We ran r²SCAN on Nb3Ba on a hafnium oxide substrate (remark: a learned potential made the glass) and found that its work function of the parted electrode is 2.39 eV and its unrelaxed work of separation is 2.13 J/m².

We ran r2SCAN+rVV10 with HSE06 band edges on a film of hafnium oxide (001) [P42/nmc] on Ca3Ti2O7(100) [Cmc21] and found that its valence offset (film less substrate) is -0.752 eV and its conduction offset (film less substrate) is 1.52 eV.

When TbMg(100) [Pm-3m] on nickel monosilicide (001) [Pnma] is calculated with r2SCAN+rVV10, the work of separation is 3.58 J/m², the shortest distance across is 2.66 Å and the contact potential is -1.88 eV.

When palladium silicide (11-21) [P-62m] on Zn2PN3(100) [Cmc21] is calculated with r2SCAN+rVV10 (remark: this method failed a lab check: work of separation), the work of separation is 1.80 J/m².

When HfNI on antimonene is calculated with HSE06 with r2SCAN's spin-orbit shift, the calculated lower sheet's gap is 1.47 eV and the calculated upper sheet's gap is 1.37 eV.

We ran r2SCAN+rVV10 on I41/amd Sn(100) on Pm-3n V3Ge(111) and found that its work of separation is 2.96 J/m², its shortest distance across is 2.75 Å and its contact potential is 0.202 eV.

When Pnma CaH2(001) on Pm-3m CsBr(110), fit 2 is calculated with r2SCAN+rVV10, the work of separation is 0.737 J/m², the shortest distance across is 2.85 Å and the interface dipole is 0.474 eV.

We ran r2SCAN+rVV10 with HSE06 band edges on a bilayer with platinum diselenide on top of zirconium nitride iodide (remark: this method failed a lab check: barrier for holes) and found that its hole barrier from the lower sheet into the upper is 0.404 eV.

When Ni2PtSi (I4/mcm) is calculated with r²SCAN, the volume is 11.9 Å³ per atom.

When scandium trialuminide (111) in contact with beryllium oxide (11−20) (wurtzite structure) is calculated with r2SCAN+rVV10 with HSE06 band edges, the electron barrier is 4.63 eV.

When P-4m2 Si3Ge(112) [diamond structure (110)] on F-43m ZnS(110) is calculated with r2SCAN+rVV10 with HSE06 band edges, the valence offset (film less substrate) is 2.02 eV and the conduction offset (film less substrate) is -0.556 eV.

We ran r2SCAN+rVV10 on R-3 CaPtF6(01-12) on C2/c Nb2O5(100) and found that its work of separation is 0.911 J/m², its shortest distance across is 2.21 Å and its interface dipole is 0.541 eV.

When a bilayer with gallium germanium telluride on top of phosphorene is calculated with r2SCAN+rVV10 with HSE06 band edges, the electron barrier from the lower sheet into the upper is 0.0258 eV.

We ran r2SCAN+rVV10 with HSE06 band edges on Pbam Y4C5(010) on Pa-3 MgSe2(110) (remark: this method failed a lab check: a barrier's change between two metals on one substrate) and found that its electron barrier is 0.730 eV and its hole barrier is 1.94 eV.

We ran r2SCAN+rVV10 with HSE06 band edges on a film of indium monoselenide (0001) [R3m] on calcium chromate (110) [I41/amd], lattice match 2 and found that its valence offset (film less substrate) is 2.82 eV and its conduction offset (film less substrate) is 0.384 eV.

We ran r2SCAN+rVV10 on PtSn(10-10) [P63/mmc] on 4H silicon carbide (11-20) and found that its shortest distance across is 2.14 Å and its interface dipole is -0.583 eV.